Computed values

Q: What does r2SCAN+rVV10 give for single Ir atom on freestanding 1T-TiS2 monolayer with two S vacancies at nearest sites on opposite faces (remark: this method missed its lab check; includes a lasting relaxation of the sheet; the empty opening is metastable)?
A: The binding energy at the most stable site, relative to the free atom (positive = bound) is 6.35 eV, the ΔETS for atom permeation, referenced to the gas-phase atom is -5.23 eV, the E_f at the lowest-energy site (μ_Ir = bulk Ir) is 1.23 eV, the energy relative to bulk Ir at the transition state for passing through is 2.35 eV, the energy at the global minimum site vs. adatom on the pristine sheet is -0.98 eV and the saddle-point energy for permeation through the sheet, relative to an adatom on the pristine sheet is 0.14 eV.

Task: estimate the PBEsol result for the band of the rock of NH2 bonded to Si (the lower in wavenumber of 2 such; one mode per cell) at the reacting site after the step N-MoF5* + NH3 → N-MoF4(NH2)* + HF (earlier: MoF6 binds at N-H and loses F as HF; one surface proton had also moved) on (0001) face of beta-Si3N4 carrying 6.0 NH2 sites and 6.0 NH sites per nm² (1.5 nm² cell) (remark: not checked against measurements; the product may have lower forms; less sure, as it couples to atoms that were held).
Answer: IR intensity per cell from the dynamic dipole normal to the surface 0.0 km/mol

Task: estimate the ωB97M-V/C-PCM//B3LYP-D4 with no outer waters result for the aqueous equilibrium [Co(NH3)3(H2O)3]²⁺ + NH3 ⇌ [Co(NH3)4(H2O)2]²⁺ + H2O (remark: the same calculation in ωB97M-V/SMD missed its lab check).
Answer: decadic logarithm of the complexation constant at 25 °C 3.9

Q: What does HSE06 ΔSCF on r2SCAN+rVV10 geometries give for a surface Zn atom (bonded to 3 O, and to O of the adsorbate; 1.2 Å below the adsorbate-free surface's top heavy atom) beside the adsorbed product of the step O-ZnEt* + H2O → O-Zn(OH)* + C2H6 (earlier: ZnEt2 binds at O-H and loses Et as C2H6) on (0001) face of wurtzite-structure ZnO after hydroxylation, carrying 5.6 OH bridges per nm² (coverage 0.92 per nm²) (remark: its lab check passed, but had no case like this; the slab has an unscreened polarization field; the slab's own field lowers the top's lines by roughly 0.2 eV against the substrate's; its calibration, in a metal, may not carry over; the product may have lower forms)?
A: The Zn 2p3/2 core ionization energy (relative to the vacuum level of the surface with no adsorbate, calibrated using one experimental peak) is 1024.25 eV.

Task: estimate the rev-vdW-DF2 result for the C49-TiSi2(021) slab (bulk axes a < c < b) with a layer of Cl adatoms on its Si-terminated surface (1.36 nm² cell) (remark: the surface itself rearranges; at best metastable in rev-vdW-DF2; may be far too high, as forms that rebuild the surface were set aside).
Answer: φ (coverage 11.1 nm⁻²) 5.28 eV and Δq_Bader per adsorbate (mean, negative for electron gain) at 11.1 nm⁻² -0.70 e

Q: What does r2SCAN+rVV10//rev-vdW-DF2 give for the reaction Sc(MeCp)* → Sc(cyclo[C(CH2)CHCHCHCH])* + H* on Al/Sc-terminated Al3Sc(111) (remark: the same calculation in rev-vdW-DF2 missed its lab check; the barrier may be too low, as DFT didn't follow the whole path)?
A: The forward activation barrier from the adsorbed reactant is 1.09 eV.

Q: What does LAK + Boltzmann transport with a constant mean free path give for rhombohedral As2Cu4Sr (R-3m, No. 166) (r2SCAN structure) (remark: the same calculation in r2SCAN missed its lab check)?
A: The low-field Hall coefficient R0 for H ∥ a at T = 295 K is -14.1 ×10⁻¹⁰ m³/C, the ordinary part of the weak-field Hall coefficient at 295 K for H//c (RH < 0 if electron-like) is 7.54 ×10⁻¹⁰ m³/C and the direction-averaged ordinary low-field Hall coefficient RH at 295 K (negative for electrons) is -6.91 ×10⁻¹⁰ m³/C.

Q: What does ωB97M(2)//PBE0-D3(BJ) give for the gas-phase reaction Zr(NiPr2)(OMe)3 → ZrH(OMe)3 + iPrN=CMe2 (remark: not checked against measurements; the saddle lies below the separated products)?
A: The one-step enthalpy of the transition state relative to the reactants at 298 K is 153.7 kJ mol⁻¹.

Q: What does r2SCAN give for the fluorine-on-oxygen substitutional defect in amorphous indium-gallium-zinc oxide (In:Ga:Zn molar ratio of 1:2:1) (charge -1, as a fluoride ion, with two electrons trapped near it, with F bonded to Zn at 2.11 Å, In at 2.23 Å, In at 2.31 Å) (remark: a learned potential made the glass)?
A: The highest defect-mode frequency in the harmonic, fixed-host approximation is 333 1/cm and the QTAIM charge of that F atom is -0.82 e.

Q: What does r2SCAN+rVV10 give for the reaction [C4H9S]* + HfCl4 → Cl* + [C4H9S]HfCl3* at a full inhibitor layer of butanethiol (bound by BuSH → C4H9S* + ½ H2; 5.9 per nm²), less one molecule per cell, on bare Mo(110) (1.54 nm² cell)?
A: The partial charge of the reacting Mo atom at the transition state from Bader analysis is -0.07 e, the partial charge of the reacting S atom at the transition state from Bader analysis is -0.77 e, the partial charge of the reacting Hf atom at the transition state from Bader analysis is 1.83 e and the partial charge of the reacting Cl atom at the transition state from Bader analysis is -0.68 e.

Q: What does transition-state theory on r2SCAN+rVV10 (no better than guessing on published processes) give for the initial uptake of HfCl4 after the inhibitor pyridine (100 Pa; a full layer wherever it stays) on uncovered Cu(111) compared with a NH2/NH3 (3:1)-terminated AlN(0001) surface, one group per top Al atom (precursor at 10 Pa) (remark: this method missed its lab check on sticking probabilities; first steps on ideal surfaces, not a film's selectivity; the limits are for a further step that takes 1 s or no time; this approach missed its lab check on selectivity; uptake on Cu(111) is rough)?
A: The lower bound on the orders of magnitude by which uptake is faster on Cu(111) than on AlN at 150 °C is -20.7, the lower bound on the orders of magnitude by which uptake is faster on Cu(111) than on AlN at 250 °C is -19.8, the lower bound on the orders of magnitude by which uptake is faster on Cu(111) than on AlN at 350 °C is -7.0, the upper bound on log10 of the uptake-rate ratio, Cu(111) to AlN, at 150 °C is -10.7, the upper bound on log10 of the uptake-rate ratio, Cu(111) to AlN, at 250 °C is -9.4 and the upper bound on log10 of the uptake-rate ratio, Cu(111) to AlN, at 350 °C is 0.2.

Task: estimate the RPBE at r2SCAN's lattice result for a complex of aluminum substituting for titanium and hydrogen in an interstitial position in anatase O2Ti (charge 0, C1 symmetry, local vibrational mode: the 2nd highest of 2, a bend or wag of H across its bond to O).
Answer: harmonic frequency 950 1/cm

Q: What does DD-r2SCAN give for C on O's site in monoclinic HfO2 (P21/c) (on the O site with 3 Hf neighbours at a mean 2.08 Å, net spin 0 μB at charge +2 and 1 μB at charge +1, in a metastable form at charge +2) (remark: one charge is never the lowest (negative U); the spin is unsure; a lower electronic state was found; the host also self-traps holes; such values missed their lab check)?
A: The 0 K emission peak width (FWHM) for capture of a VBM hole by the +1 charge state is 0.56 eV.

Task: estimate the HSE06 (relaxed in HSE06) result for missing oxygen atom in an amorphous InGaZnO4 network quenched at 3 K/ps (remark: a learned potential made the glass; not checked against measurements).
Answer: std. dev. over sites of the lowest single-hop barrier for the vacancy to move, charge +2 0.40 eV

Task: estimate the ωB97X-D3(BJ) result for gaseous CH2FI⁻ (doublet, in loosely held pieces, anion of: fluoroiodomethane).
Answer: zero-point vibrational energy 0.686 eV, lowest harmonic vibrational wavenumber 44 1/cm and highest harmonic frequency 3327 1/cm

Task: estimate the r2SCAN result for one H sitting in an O vacancy of amorphous In-Ga oxide having In:Ga = 2:1 (charge +1, with H bonded to Ga at 1.66 Å, In at 2.03 Å, and 2.50 Å from the nearest O) (remark: a learned potential made the glass; this method's wavenumbers just missed their lab check).
Answer: harmonic ν_max of H 1528 1/cm and q_Bader(H) -0.48 e

Task: estimate the scalar-relativistic PBE0 result for an isolated pair of neutral Si and P atoms (lowest electronic state found, classical scattering by the repulsive part of the potential, by centre-of-mass energy) (remark: not checked against measurements).
Answer: momentum-transfer cross section at 100 eV 2.88 Å², momentum-transfer cross section at 300 eV 1.52 Å², momentum-transfer cross section at 1000 eV 0.702 Å² and momentum-transfer cross section at 3000 eV 0.282 Å²

Q: What does rev-vdW-DF2 give for an acac adlayer on Al/Rh-terminated RhAl(110) (1.77 nm² cell, acac: acetylacetonate)?
A: The φ (coverage 2.3 nm⁻²) is 3.28 eV, the Δq_Bader per adsorbate (mean, negative for electron gain) at 2.3 nm⁻² is -1.06 e, the φ (coverage 2.8 nm⁻²) is 3.01 eV, the Δq_Bader per adsorbate (mean, negative for electron gain) at 2.8 nm⁻² is -1.05 e, the φ (coverage 3.4 nm⁻²) is 2.83 eV and the Δq_Bader per adsorbate (mean, negative for electron gain) at 3.4 nm⁻² is -1.19 e.

Q: What does ωB97M-V//ωB97X-D3(BJ) give for the gas-phase dissociation C2F3Br⁻ → CFBrCF + F⁻ (parent molecule: bromotrifluoroethylene) (remark: not checked against measurements)?
A: The 0 K dissociation energy is 2.76 eV.

Task: estimate the G0W0 from r2SCAN + r2SCAN relaxation energies result for Re on C's site in 4H-SiC (P63mc) (on the 2a site with 4 Si neighbours at a mean 1.89 Å) (remark: spin-orbit coupling matters here, and is left out; less sure for a partly filled d or f shell; the host's gap may be too narrow; not converged with the cell's size; not checked against measurements).
Answer: (0/-1) level relative to the valence band maximum 2.59 eV

Q: What does r2SCAN+rVV10 give for the etch step (*Ge)2(*GeH)GeF + HF(g) + NH3(g) → (*Ge)(*GeH)GeF2 + *GeH + NH3(g) (HF breaking the Ge-Ge back bond, with NH3 as the proton's relay) on Ge(100)(2×1) with two H atoms per dimer (one on each Ge) (1.28 nm² cell)?
A: The new Ge-F bond length in the product is 1.78 Å and the new Ge-H bond length in the product is 1.54 Å.

Q: What does HSE06 ΔSCF on r2SCAN+rVV10 geometries give for a C atom (in C2H5Zn; bonded to 2 H, C and Zn) of the adsorbed product of the step O-SiMe3* + ZnEt2 → O-ZnEt* + SiMe3Et (earlier: SiMe3(NMe2) binds at O-H and loses NMe2 as HNMe2) on (101)-oriented α-cristobalite SiO2 with a single-silanol surface concentration of 4.9 × 10¹⁴ cm⁻² (coverage 0.61 per nm²) (remark: its lab check passed, but had no case like this; the product may have lower forms)?
A: The C 1s core ionization energy (relative to the vacuum level of the surface with no adsorbate, calibrated using one experimental peak) is 289.70 eV.

Task: estimate the ωB97M-V with measured sublimation enthalpies and rev-vdW-DF2's formation energy of the solid result for the reaction Ni(CO)4(g) + SiH3N(CH3)2(g) → NiSi(s) + CH3NCH2(g) + 4 CO(g) + 2 H2(g) (remark: this method missed its lab check).
Answer: ΔH(298 K) of reaction 1.00 eV

Q: What does transition-state theory on ωB97M-V//r2SCAN+rVV10 give for the reaction C4H12NOSi* + H* → C4H13NOSi at a full inhibitor layer of bis(dimethylamino)dimethylsilane (bound by SiMe2(NMe2)2 + H* → SiC4H12N* + C2H7N; 2.3 per nm²) on monoclinic ZrO2(-111), hydroxylated (4.5 bridging OH per nm²) (1.33 nm² cell) (remark: r2SCAN+rVV10 missed its lab check on layers' densities and losses)?
A: The log10 of the site-normalised net rate (s⁻¹) at 150 °C, parallel reactions not considered is -10.6, the log10 of the site-normalised net rate (s⁻¹) at 250 °C, parallel reactions not considered is -4.6, the log10 of the site-normalised net rate (s⁻¹) at 350 °C, parallel reactions not considered is -0.6 and the log10 of the site-normalised net rate (s⁻¹) at 450 °C, parallel reactions not considered is 2.3.

Q: What does ωB97M-V//ωB97X-D3(BJ) give for gaseous MoCl2Br3⁻ (triplet, anion of: tribromodichloromolybdenum) (remark: the singlet is spin-contaminated, so the true gap is probably about twice this)?
A: The electronic energy difference (singlet minus triplet) is 0.36 eV.

Q: What does r2SCAN give for niobium substituting for gallium in beta-Ga2O3 (C2/m, No. 12) (octahedral Ga site, charge +2)?
A: The on-site force constant of Nb along the softest direction is 24.5 eV/Å², the on-site force constant of Nb along the intermediate principal axis is 28.6 eV/Å² and the on-site spring constant k_max of niobium in the direction of greatest stiffness is 34.9 eV/Å².

Task: estimate the r2SCAN+rVV10 result for bis(ethylbenzene)molybdenum adsorbed on a full inhibitor layer of (dimethylamino)trimethylsilane (bound by SiMe3(NMe2) + H* → SiC3H9* + C2H7N; 2.7 per nm²), less one molecule per cell, on amorphous Al2O3 surface with an OH density of 7.2 nm⁻² (1.11 nm² cell) (remark: crowded by its periodic images; one patch of a glass that a learned potential made; the slab has a lower form).
Answer: shortest adsorbate–surface H–O distance (H of the adsorbate, O of the surface) 2.37 Å, height of the precursor Mo atom above the topmost heavy atom of the undisturbed layer 1.5 Å and net Bader charge on the adsorbed molecule 0.00 e

Task: estimate the ωB97M-V/C-PCM//B3LYP-D4 with no outer waters result for [Cu(H2O)6]²⁺ + C6H4N3⁻ = [Cu(C6H4N3)(H2O)4]⁺ + 2 H2O (aqueous) (ligand, in any protonation state: benzotriazole) (remark: the same calculation in ωB97M-V/SMD missed its lab check).
Answer: decadic logarithm of the complexation constant at 25 °C 12.9

Q: What does r2SCAN-D4//ωB97X-D3(BJ) give for the gas-phase dissociative ionization e⁻ + AsCl2(SMe) → AsCl(SMe)⁺ + Cl + 2 e⁻ (remark: not checked against measurements)?
A: The 0 K thermochemical threshold energy is 10.76 eV.

Task: estimate the PBE0-D3(BJ)/SMD//B3LYP-D4 with 12 explicit outer waters result for the association of [Sn(NH3)4]²⁺ and NH3 yielding [Sn(NH3)5]²⁺ in aqueous medium (remark: the same calculation in ωB97M-V/SMD missed its lab check; the method's mean absolute error on like measurements is 2.2 log units).
Answer: decadic logarithm of the complexation constant at 25 °C 0.7

Task: estimate the ωB97M-V/SMD//B3LYP-D4 result for HF-mediated Ge–S bond scission in the GeS2 model cluster GeH2(OH)-SGeH3 in water (3 further explicit waters, etchant at 1 mol/L, associative path) (remark: this method missed its lab check).
Answer: free energy of the pre-reaction complex with respect to the isolated reactants at 25 °C 24.4 kJ mol⁻¹, Gibbs activation energy ΔG‡ of TS1 measured from the separate reactants (2 H transfers with formation of the Ge-F bond, 25 °C) 57.9 kJ mol⁻¹, ΔG of the adduct intermediate with respect to the separate reactants at 25 °C 55.9 kJ mol⁻¹, Gibbs free energy ΔG at 25 °C of the second transition state, in which the Ge–S bond breaks and H is transferred, referenced to infinitely separated reactants 72.0 kJ mol⁻¹ and G_rel of the product complex (25 °C, reference: infinitely separated reactants) 32.9 kJ mol⁻¹

Q: What does HSE06 on r2SCAN+rVV10 geometries give for polar orthorhombic (Pca21) Hf0.5Zr0.5O2 with Y on 12.5% of the cation sites, Ti on 6.25% of the cation sites and compensating vacancies on 3.12% of the O sites (stress-free, one quasi-random Hf13Zr13Y4Ti2O62 cell, lowest unconstrained path found for polarization reversal in 32 formula units)?
A: The calculated energy band gap (at the transition state) is 4.74 eV.